First-principles data

r2SCAN+rVV10 run on non-crystalline SiOₓ of composition x = 1.5 (Si44O66 cell), reaction Si-O + HCl → Si-Cl + H-O of one molecule with one Si-O bond, attack on Si bonded to 4 O, cleaving one 1.63 Å bond to O that bridges 2 Si at 153°, site chosen for low product energy (remark: barely checked against measurements; the glass is a bond-switching model; probably about 0.2 eV too low, to judge by coupled cluster on molecules) finished: transition state energy E_TS (referenced to the free gas and pristine glass) = 1.12 eV, barrier to reaction from the molecule's energetically most favourable state beside the bond = 1.22 eV
PBE0-D3(BJ) on r2SCAN+rVV10 geometries run on phosphosilicate glass with one P to eight Si (modelled as Si32P4O74), reaction P-O + HBr → P-Br + H-O of one molecule with one P-O bond, at one 1.54 Å bond picked as typical, with the attacked P bonded to 4 O, and the leaving O to 1 P and 1 Si at an angle of 157° to the bond (remark: barely checked against measurements; the glass is a bond-switching model; probably about 0.2 eV too low, to judge by coupled cluster on molecules) finished: transition state energy E_TS (referenced to the free gas and pristine glass) = 2.14 eV, barrier to reaction from the molecule's energetically most favourable state beside the bond = 2.57 eV
r2SCAN on r2SCAN+rVV10 geometries run on amorphous Hf2Si2O5N2, reaction Hf-O + HBr → Hf-Br + H-O of one molecule with one Hf-O bond, at one 2.02 Å bond picked for a low transition state, with the attacked Hf bonded to 3 O and 2 N, and the leaving O to 1 Si and 1 Hf at an angle of 104° to the bond (remark: barely checked against measurements; a learned potential made the glass; probably about 0.2 eV too low, to judge by coupled cluster on molecules; the search is unsure in glasses with a metal; the attacked bond doesn't fully break) finished: transition state energy E_TS (referenced to the free gas and pristine glass) = 0.99 eV, barrier to reaction from the molecule's energetically most favourable state beside the bond = 0.14 eV
r2SCAN+rVV10 run on silicon oxycarbide (amorphous, 9 at% C, 0 at% H, model formula Si42C10O64), reaction Si-C + HCl → Si-Cl + H-C of one molecule with one Si-C bond, single site chosen for low TS energy, bond length: 1.88 Å, attacked Si coordination: 2 O + 2 C, leaving C coordination: 4 Si, angles to the bond at that C: 87°, 109°, 139° (remark: barely checked against measurements; the glass is a bond-switching model; probably about 0.2 eV too low, to judge by coupled cluster on molecules) finished: transition state energy E_TS (referenced to the free gas and pristine glass) = 1.36 eV, barrier to reaction from the molecule's energetically most favourable state beside the bond = 1.80 eV
RPBE//r2SCAN+rVV10 run on β-Si3N4(0001) with 6.0 NH2 and 6.0 NH per nm², etch step (*N)2(*NH)SiH + HCl(g) → (*N)2(*NH)SiCl + H2(g) (HCl replacing H), 1.50 nm² cell (remark: r2SCAN+rVV10 missed its lab check on barriers; a higher saddle may lie on the way) finished: ΔE_TS vs. isolated reactants = 1.29 eV, E_a,rev (from adsorbed products) = 1.93 eV